Computed values

r2SCAN+rVV10 gives the reaction Zn-O + H2O → Zn-OH + H-O of one molecule with one Zn-O bond in ZnSnO3 glass (at one 2.01 Å bond picked for a low transition state, with the attacked Zn bonded to 4 O, and the leaving O to 2 Sn and 1 Zn at angles of 98° and 132° to the bond, in the product) (remark: a learned potential made the glass; other bonds change too) a q_Bader(attacked Zn) of 1.35 e, a net Bader charge on the departing O of -1.30 e, a partial charge (Bader) on the molecule's O of -1.32 e and a QTAIM charge of the transferred H atom of 0.64 e.
r2SCAN+rVV10 gives the reaction Zn-O + H2 → Zn-H + H-O of one molecule with one Zn-O bond in Zn2SiO4 glass (at one 2.07 Å bond picked as typical, with the attacked Zn bonded to 5 O, and the leaving O to 1 Si and 3 Zn at angles of 96°, 117° and 121° to the bond, with the molecule beside it, before it reacts) (remark: a learned potential made the glass) a q_Bader(attacked Zn) of 1.37 e, a net Bader charge on the departing O of -1.49 e, an AIM charge on the attacking hydrogen atom from the reactant molecule of 0.11 e and a QTAIM charge of the transferred H atom of -0.12 e.